## ordered ScSe<sub>0.8</sub>S<sub>0.2</sub> (No. 71)
r²SCAN results
elastic constant (C44): 29.2 GPa
elastic constant (C55): 90.8 GPa
elastic constant (C66): 29.7 GPa

## Cr<sub>2</sub>Rb<sub>3</sub>CsO<sub>8</sub> (No. 164)
r²SCAN results
volume: 21.0 Å³/atom

## Al<sub>2</sub>Ni<sub>9</sub>Sc (No. 123)
r²SCAN results
site moments (Sc): -0.08 μB
site moments (Al): -0.03 μB

## PtRh<sub>3</sub>Ni (No. 12)
r²SCAN results
states at Fermi level with spin-orbit coupling: 1.35 per eV per atom
cohesive energy with spin-orbit coupling: 5.11 eV/atom

## Ru<sub>2</sub>Ba<sub>3</sub>O<sub>7</sub> (No. 139)
r²SCAN results
bulk modulus: 135 GPa

## CuSbAsO6 (C2/c)
r²SCAN results
nearest neighbours (As–O): 1.81 Å
nearest neighbours (Sb–O): 1.95 Å
nearest neighbours (Cu–O): 1.98 Å

## FrIF<sub>6</sub> (No. 148)
r²SCAN results
electrons per atom (filled shells, I 5p): 1.7
band centre from the valence band top (filled shells, I 5p): -6.72 eV
electrons per atom (filled shells, F 2p): 5.5
band centre from the valence band top (filled shells, F 2p): -3.39 eV

## Y8NTe3S3 (R-3m)
r²SCAN+rVV10 results
interband ε2 (3 eV): 5.2
interband ε2 (5 eV): 5.8

## InCu<sub>2</sub>Ca<sub>8</sub> (No. 12)
r²SCAN results
nearest neighbours (Ca–Cu): 3.01 Å
nearest neighbours (Ca–In): 3.33 Å

## Rb2AgCdF6 (I4/mmm)
HSE results
sizes of the largest moments within atomic spheres (Ag): 0.62 μB

## CaYNb2O7 (Imma)
HSE results
calculated band gap: 1.15 eV

## Si(NH2)2F2 (C2/m)
r²SCAN+rVV10 results
field gradient Vzz (F): 11.7 ×10²¹ V/m²
field gradient's asymmetry (F): 0.04